rigid-ion Morse (force field) run on strontium zirconium titanium oxide (Sr₂ZrTiO₆) in I4/m, +1% axial strain in the [001] direction finished: energy difference ΔE with respect to the unstrained lattice = 0.844 meV per atom, tension-positive uniaxial stress = 2.032 GPa